Computed values

According to r²SCAN, an O atom (bonded to 2 In and 2 Zn at 2.04 to 2.17 Å) in amorphous multicomponent oxide with In, Ga and Zn cations in a mole ratio of 1:1:2 (melt-quench model no. 1, without defects) (remark: such values missed their lab check; a learned potential made the glass) has a C_Q(¹⁷O) of -4.02 MHz and a quadrupole asymmetry parameter η of 0.58.